IGZO [No. 160], F(i), ordered model, q = -1 / HSE06 hybrid DFT (remark: its small supercell probably lowers the symmetry) / smallest eigenvalue of the on-site force-constant matrix of F 4.4 eV/Å² / on-site IFC of F (intermediate axis) 21.5 eV/Å² / on-site spring constant k_max of fluorine in the direction of greatest stiffness 21.7 eV/Å²
wurtzite GaN [P63mc], interstitial F, charge -1 / HSE06 hybrid DFT / smallest eigenvalue of the on-site force-constant matrix of F 11.9 eV/Å² / on-site IFC of F (intermediate axis) 15.8 eV/Å² / on-site spring constant k_max of fluorine in the direction of greatest stiffness 15.8 eV/Å²